Simulation summary

Compound & Space group & System & Method & Remark & Result \\
\hline
Mn5 cluster on Ru(0001) & - & lowest-lying isomer found, unreacted with the support & DFT (PBEsol) & the same calculation in r2SCAN+rVV10 missed its lab check & E$_b$ = [n E$_{adatom}$/slab − E$_{cluster}$/slab − (n − 1) E$_{slab}$]/n 0.21 eV; detachment energy of one atom to an isolated adatom 0.38 eV; average energy per atom needed to remove all atoms of the cluster from the surface to vacuum as free atoms 4.20 eV; fragmentation energy, N → 3 + 2 atoms, both fragments adsorbed 0.52 eV \\
the transition state of the gas-phase reaction Si(CH3)3(OCH3) + cyclo[CH2SiH2CH2SiH2] → Si(CH3)3(CH2SiH2CH2SiH2OCH3) & - & singlet path; second reactant: a molecular model of a carbosilane ring of two Si; surface modeled: a low-k organosilicate & ωB97X-D3(BJ) & - & imaginary frequency ν‡ (absolute value) 235 cm⁻¹; Hirshfeld partial charge summed over the first reactant's atoms 0.19 e \\
dissociative electron capture by gaseous InFBr to give InBr⁻ and atomic fluorine & - & - & CCSD(T)//ωB97X-D3(BJ) & not checked against measurements & 0 K thermochemical limit for the reaction 2.18 eV \\
amorphous In-Ga-Zn oxide (In:Ga:Zn = 5:1:3) & - & O atom (neighbours Ga at 1.83 Å (which has 4 O), Zn at 1.92 Å (4 O), In at 2.12 Å (5 O)), defect-free, quenched sample 2, 1 eV broadening, energy scale calibrated to ZnO's measured peak & r²SCAN with half a core hole & not checked against measurements; a learned potential made the glass & peak absorption cross section at the oxygen K edge (1st peak out of 3) 1.11 Mb; σ$_{abs}$ at O K-edge peak 2 of 3 1.21 Mb; photoabsorption cross-section σ at the 3rd of 3 O K-edge peaks 0.45 Mb \\
Mo (molybdenum) & Im-3m, no. 229 & interstitial chlorine atom at the 1/2⟨111⟩ screw dislocation, b = 1/2⟨111⟩, line direction ⟨111⟩, defect spacing of 8.1 Å along the line & DFT (PBEsol) & - & shortest interatomic distance to Cl in the bulk crystal 2.15 Å; q_Löwdin(Cl), bulk 0.50 e \\
alpha-aluminum oxide & R-3c, no. 167 & C–vacancy complex (C$_{Al}$–V$_{Al}$), charge -3, C3 symmetry, local vibrational mode: the highest of 2, 2-fold degenerate & PBEsol at r²SCAN's lattice & its lab check passed, but had no case like this & mode frequency (harmonic) 1140 cm⁻¹ \\
C54-TiSi$_2$(001)/C (6.8 nm⁻²)/C54-TiSi$_2$(001) junction & - & written from lowest layer to highest, close-packed rows running in the same direction, cell with a shortest and c longest & r2SCAN meta-GGA & an idealized interface; a lower structure may exist & mean Bader net charge q of the C atoms in the interfacial layer -2.64 e; closest C-Si approach 1.81 Å; closest C-Ti approach 2.11 Å \\
reaction star-C4* → CCC* + C* on Ru/Si-terminated CsCl-type RuSi(110) & - & star-C4: three bare carbon atoms around a fourth & rev-vdW-DF2 & - & length of the breaking C-C bond at the TS 2.22 Å; transition-state imaginary-mode wavenumber with immobile slab atoms, sign dropped 416 cm⁻¹; net QTAIM charge on the adsorbate in the transition state -3.60 e; ΔE$_{ZPE}$‡ for the forward reaction -0.08 eV \\
adsorbed Si atom on Hf/Si-terminated HfSi(001) (FeB type) & - & bulk-terminated, minimum-surface-energy termination & r2SCAN meta-GGA & not checked against measurements; this ideal face wouldn't be stable in equilibrium & attempt frequency ν$_0$ (Vineyard) along [010] 9.5 THz; imaginary frequency of the transition state for diffusion along [010] (absolute value) 3.3 THz \\
SiO$_2$ on Si$_{0.75}$Ge$_{0.25}$(001) pseudomorphic to Si & - & O atom (bonded to 2 Si at 1.62 to 1.64 Å with an angle of 132°; 3.1 Å from the defect's centre; 2.9 Å into the amorphous SiO2 from the interface) at an O vacancy (charge 0; 0.2 Å into the Si0.75Ge0.25 from the interface) in a stack & HSE06 hybrid DFT & one small model of the interface; the alloy is an ordered stand-in & oxygen partial atomic charge (IAO scheme, ground state) -0.92 e \\
cubic diamond (carbon) & - & Se substitutional (Se$_{C}$), charge 0, atom: C with 4 C at 1.53 to 1.55 Å, 2.7 Å from the defect & PBEsol ΔSCF on r²SCAN geometries & such values missed their lab check & C 1s binding energy shift with respect to the pristine bulk 0.29 eV \\
gas-phase dissociation InMe(NiPr2)⁻ → In(NiPr2) + CH3⁻ & - & - & ωB97M-V//ωB97X-D3(BJ) & not checked against measurements & energy of dissociation at 0 K 2.31 eV \\
Ag (silver) & Fm-3m, no. 225 & substitutional Pt on the Ag site at the maximum of the generalized stacking fault energy (GSFE) curve for 1/6[11-2] slip on the (111) plane & r2SCAN meta-GGA & not checked against measurements & segregation energy at the site closest to the fault plane (negative = bound) 0.040 eV; ΔE$_{seg}$ (most favorable site near the fault, negative = segregation favored) -0.001 eV; Δγ per 1% of sites (dilute random solution estimate) 1.6 mJ/m² \\
pristine Cu$_2$O(111) & - & ordered monolayer of the thiol C12H26S (R-SH → RS* + H*, R = dodecyl, H* on a surface anion), 4.84 molecules/nm², 3 per cell & optB88-vdW on rev-vdW-DF2 geometries & this kind of calculation missed its lab check; such changes were mostly too negative; a non-stoichiometric surface may be more stable; the molecules pull a cation off the surface, and may etch it & coating-induced work function change Δφ from the vacuum level shift under flat-band conditions -1.46 eV \\
the reaction Al(CH3)2ClI* → Al(CH3)ClI* + CH3* on Al-terminated γ-TiAl(110) & - & - & r²SCAN+rVV10//rev-vdW-DF2 & the same calculation in rev-vdW-DF2 missed its lab check; the slab's lower magnetic state isn't used & activation barrier relative to the adsorbed reactant 1.21 eV \\
surface decomposition of CH$_3$CH$_2$CHC* to CH$_3$CHCHC* + H* on the Al termination of Al$_3$Ti(110) & - & - & optB88-vdW//rev-vdW-DF2 & not checked against measurements & reaction energy for separately adsorbed reactants and products 0.29 eV \\
a-Si$_3$N$_4$ with an areal density of 4.3 per nm² for NH$_2$ and 4.3 per nm² for NH & - & reaction [C4H10N]H* + Hf(NMe2)4 → [C4H10N]Hf(NMe2)3* + HNMe2 (Hf(NMe2)4 = tetrakis(dimethylamido)hafnium) at a full inhibitor layer of butylamine (bound by BuNH2 → C4H11N*; 1.7 per nm²), less one molecule per cell,, 1.16 nm² supercell & HSE06-D3(BJ)//r²SCAN+rVV10 & not checked against measurements; its edge-sharing tetrahedra may be unusually reactive; one patch of a glass that a learned potential made; the slab has a lower form & E$_{TS}$ − E(separated reactants) -0.66 eV; barrier height measured from the adsorbed state 0.87 eV; ΔE, separated reactants → adsorbed products -1.51 eV; ΔE$_{rxn}$ (separated reactants → separated products) -0.16 eV \\
GaN (wurtzite), Gd content 33.3% of cation sites & - & (0001) thin film under +1% biaxial strain, one quasirandom Ga$_{32}$Gd$_{16}$N$_{48}$ supercell & DFT-LDA & not checked against measurements & electromechanical coupling coefficient k_t² 10.6 % \\
the aqueous conversion of [Co(CH3S)(H2O)5]⁺ (octahedral, quartet, ligand bound by 1 thiol S) to [Co(CH3S)(H2O)4]⁺ (trigonal bipyramidal, quartet, ligand bound by 1 thiol S) & - & balanced by liquid water; ligand, in any protonation state: methanethiolate & LC-ωPBE-D3(BJ)/SMD//B3LYP-D4 with no outer waters & not checked against measurements & standard Gibbs free energy change at 25 °C -1.9 kJ/mol \\
TiNi$_2$Cu & Pmmn, no. 59 & with b the longer of the a and b axes & r2SCAN meta-GGA & not checked against measurements & electron-phonon coupling constant λ 0.229; transport electron-phonon coupling constant λ$_{tr}$ along a 0.218; transport e-ph coupling strength in the b direction, λ$_{tr}$,b 0.226; λ$_{tr}$,c 0.244; ω$_{ln}$ (log-averaged phonon frequency) 20.9 meV \\
gaseous germanium dichloride (GeCl2) & - & Ge atom (bonded to 2 Cl), isolated, in vacuum & PBEsol ΔSCF on r²SCAN+rVV10 geometries & a 3p hole stands in for the 3d one & E$_B$(Ge 3d5/2) (E$_{vac}$ = 0, calibrated to one experimental line) 38.44 eV; XPS chemical shift of Ge 3d5/2 vs. Ge bonded to 4 H in GeH$_4$(g) 1.59 eV \\
W(110) with 8.0 O per nm² on its terrace & - & etch step *WO + *O → WO2(g) (the W is an adatom, and takes O from the terrace), 1.13 nm² cell & r²SCAN+rVV10 & not checked against measurements & ΔE to the separated products 5.69 eV; reaction energy with the products still adsorbed 0.10 eV; energy change on desorption of the gaseous product 5.60 eV; ΔE$_r$ to the lowest-energy adsorbed product found -0.10 eV; desorption energy of the gaseous product relative to its most stable adsorbed state found 5.79 eV \\
the aqueous cleavage of the Si-O bond of Si(OH)F2-OSi(OH)3 (a cluster model of SiO2) by HF2⁻ & - & 3 further explicit waters, etchant at 1 mol/L, associative path & PBE0-D3(BJ)/SMD//B3LYP-D4 & this method missed its lab check; in ωB97M-V/SMD it lies below a neighboring minimum, so is no barrier from that side & G$_{rel}$ of the 3rd TS (H transfer, T = 25 °C, zero at separated reactants) 2.5 kJ/mol; free energy of the Si–O bond-breaking transition state TS4 relative to the isolated reactants at 25 °C 1.2 kJ/mol \\
gaseous SnBr & - & name: tin monobromide & ωB97M-V//ωB97X-D3(BJ) & - & ΔE$_{relax}$ (cation, neutral geometry → cation geometry) -0.08 eV; energy change of the anion on relaxation from the neutral geometry -0.14 eV \\